{"compound": "MgSiAsP", "space_group": "I2_12_12_1, #24", "method": "HSE06 + spin-orbit coupling", "thermopower S (undoped, a direction, 900 K) [μV/K]": -441, "intrinsic b-axis thermopower at 900 K [μV/K]": -443, "intrinsic Seebeck coefficient along the c axis at 900 K [μV/K]": -428}